PBE+D3(BJ) predicts that rhombohedral Sb2STe2 (space group #160) (biaxial ε∥ = +1%, (0001) plane) has a lowest ω_opt(Γ) (< 0 if imaginary) of 50.62 cm^-1.
MACE-MPA-0 (machine-learned potential) predicts that tetragonal Ca2BiTaO6 (space group #123) has a lowest ω_opt(Γ) (< 0 if imaginary) of -230.8 cm^-1.
MACE-MPA-0 (machine-learned potential) gives tetragonal Ti6ZnAlC2 (space group #123) a lowest ω_opt(Γ) (< 0 if imaginary) of 109.8 cm^-1.
PET-OMAD-S (machine-learned potential) predicts that monoclinic TaNbMo4P6 (space group #8) has a lowest ω_opt(Γ) (< 0 if imaginary) of 140.6 cm^-1.
PET-OMAD-S+D3(BJ) (machine-learned potential) predicts that elpasolite Cs2LiLuCl6 has a lowest ω_opt(Γ) (< 0 if imaginary) of -32.41 cm^-1.
MACE-MPA-0 (machine-learned potential) predicts that tetragonal Mn6SiGeC2 (space group #123) has a lowest ω_opt(Γ) (< 0 if imaginary) of 59.09 cm^-1.
PBE+D3(BJ) predicts that trigonal PtS2 (space group #164) has a lowest ω_opt(Γ) (< 0 if imaginary) of 294.0 cm^-1.
PET-MAD-S 1.6+D3(BJ) (machine-learned potential) predicts that cubic perovskite CsCdF3 (space group Pm-3m) (+1% uniaxial strain along [110]) has a lowest ω_opt(Γ) (< 0 if imaginary) of 81.25 cm^-1.
PBE gives CaF2-type CoSi2 (+2% axial strain in the [111] direction) a lowest ω_opt(Γ) (< 0 if imaginary) of 310.3 cm^-1.
LDA predicts that a 2D form of Cd2AsBr (remark: doubtful: the k-mesh, or the interpolation on it, may be too coarse) has a lowest ω_opt(Γ) (< 0 if imaginary) of 31.42 cm^-1.
LDA gives CdCl2-type NiCl2 (biaxially strained by +2% in the (0001) plane, cell otherwise fixed) a lowest ω_opt(Γ) (< 0 if imaginary) of 181.7 cm^-1.
MACE-MPA-0 (machine-learned potential) gives Cd6S5Se (space group P3m1) a lowest ω_opt(Γ) (< 0 if imaginary) of 22.63 cm^-1.
PBE predicts that cubic Mg2Ge has a lowest ω_opt(Γ) (< 0 if imaginary) of 209.0 cm^-1.
SevenNet-0 (machine-learned potential) gives cubic ZrSiO4 (space group #216) a lowest ω_opt(Γ) (< 0 if imaginary) of 51.11 cm^-1.
PBEsol predicts that orthorhombic InGaAlP3 (space group #44) has a lowest ω_opt(Γ) (< 0 if imaginary) of 72.48 cm^-1.
Experimentally, BaTiO3 (P4mm) has an electronic permittivity of 5.76 (approximate, square of visible refractive index 2.4). PBEsol gives cubic BaTiO3 a lowest ω_opt(Γ) (< 0 if imaginary) of -197.6 cm^-1 and an average ε∞ of 6.796.
PET-OMat-S+D3(BJ) (machine-learned potential) predicts that rhombohedral Li8SnO6 (space group #148) has a lowest ω_opt(Γ) (< 0 if imaginary) of 206.1 cm^-1.
SevenNet-l3i5+D3(BJ) (machine-learned potential) predicts that cubic perovskite KMgF3 (space group #221) (biaxial ε∥ = +1%, (110) plane) has a lowest ω_opt(Γ) (< 0 if imaginary) of 139.3 cm^-1.
Stillinger-Weber (force field) predicts that monoclinic Zn4SSe2Te (space group #6) has a lowest ω_opt(Γ) (< 0 if imaginary) of 75.65 cm^-1.
MACE-MPA-0 (machine-learned potential) gives orthorhombic IrCu3 (space group #65) a lowest ω_opt(Γ) (< 0 if imaginary) of 76.88 cm^-1.
PET-OMat-S (machine-learned potential) predicts that hexagonal CaZn9Co2 (space group #191) (remark: doubtful: it relaxed to a cell whose proportions differ from the given one's by over 8%) has a lowest ω_opt(Γ) (< 0 if imaginary) of 27.24 cm^-1.
PET-OMat-S (machine-learned potential) gives orthorhombic IrNiSi2 (space group #31) a lowest ω_opt(Γ) (< 0 if imaginary) of 94.41 cm^-1.
PET-OMAD-S (machine-learned potential) predicts that defect chalcopyrite ZnIn2Se4 (biaxially strained by +2% in the (001) plane, cell otherwise fixed) has a lowest ω_opt(Γ) (< 0 if imaginary) of 65.79 cm^-1.
PW91 gives fluorite-type HgF2 a lowest ω_opt(Γ) (< 0 if imaginary) of 175.4 cm^-1.